Sc2PbS (space group P63/mmc, No. 194) was studied in rev-vdW-DF2, where its total magnetic moment per atom equals 0.0 μ_B/atom.
Within DFT-PBEsol, MnGa (space group I41/amd, No. 141) is found to have a total magnetic moment per atom of 1.4 μ_B/atom.
Ca2PbSnTe4 (space group I-4m2, No. 119) was studied in DFT-HSE06, where its total magnetic moment per atom equals 0.0 μ_B/atom.
Rb3(CO3)F (space group R-3c, No. 167) was studied in r2SCAN+rVV10, where its total magnetic moment per atom equals 0.0 μ_B/atom.
ThWB4 (space group Cmmm, No. 65) was studied in DFT-r2SCAN, where its total magnetic moment per atom equals 0.0 μ_B/atom.
Within DFT-r2SCAN, MgNi3H6 (space group R-3m, No. 166) is found to have a total magnetic moment per atom of 0.0 μ_B/atom.
FeCo4Ni4 (space group I4/mmm, No. 139) was studied in DFT-r2SCAN, where its total magnetic moment per atom equals 1.4 μ_B/atom.
Within DFT-r2SCAN, LuFe4Al8 (space group I4/mmm, No. 139) is found to have a total magnetic moment per atom of 0.5 μ_B/atom.
D88 Zr5Si3 was studied in DFT-r2SCAN, where its total magnetic moment per atom equals 0.0 μ_B/atom.
Within r2SCAN+rVV10, MgZn2Se3 (space group Cc, No. 9) is found to have a total magnetic moment per atom of 0.0 μ_B/atom.
Within r2SCAN+rVV10, ordered BeTe0.75Se0.25 (space group I-42m, No. 121) is found to have a total magnetic moment per atom of 0.0 μ_B/atom.
Within r2SCAN+rVV10, ordered CuTe0.75S0.25 (space group Pmm2, No. 25) is found to have a total magnetic moment per atom of 0.0 μ_B/atom.